First-principles data

Formula, Functional, Remark, Electron barrier [eV], Hole barrier [eV]
interface between Ta and InGaP2(110), r2SCAN with HSE06 band edges, this method failed a lab check: a barrier's change between two contacts on one III–V crystal; this method failed a lab check: a barrier's change between two nitrides or other such compounds on Si or Ge, 1.01, 0.72